Formula; Space group; Method; Bulk modulus [GPa]
Al5GaPAs2Sb3; Cm; MACE-MPA-0 (machine-learned potential); 62
HfRuCoAl; F-43m; MACE-MPA-0 (machine-learned potential); 190
orthorhombic Sc3GeTe2; Fddd; SevenNet-l3i5 (machine-learned potential); 65
tetragonal CaMg2CdSe4; I4/mmm; r²SCAN; 63